When Y_Zr in m-zirconium oxide (charge +1, spin 1, about C1 symmetry, nucleus: Y with 7 O at 2.17 to 2.37 Å, part of the defect, 2.37 Å from the atom with the most spin) is calculated with HSE06 (remark: a lower, rearranged state exists; the isotropic part lacks core polarization), the A_iso(⁸⁹Y) is 2.57 MHz and the A_dip(⁸⁹Y) (A∥ = A_iso + 2A_dip) is -0.21 MHz.
When Y on Ge's site in α-quartz GeO2 [P3121] (charge +2, spin 3/2, about C1 symmetry, nucleus: Y with 7 O at 1.98 to 2.81 Å, part of the defect, 3.3 Å from the atom with the most spin) is calculated with HSE06 (remark: a lower, rearranged state exists; a state with opposed spins is lower; the ground state is unsure; the isotropic part lacks core polarization), the A_iso(⁸⁹Y) is 3.74 MHz and the A_dip(⁸⁹Y) (A∥ = A_iso + 2A_dip) is -0.21 MHz.